crystal & symmetry & method & lowest q = 0 optical phonon frequency ν_opt (minus sign if imaginary) [cm-1] & ε∞ (isotropic average) & static refractive index n(0) averaged over directions \\
\hline
monoclinic yttrium scandium aluminum nitride YScAl2N4 & C2/m, monoclinic & GGA-PBEsol & 188.0 & 8.147 & 2.854 \\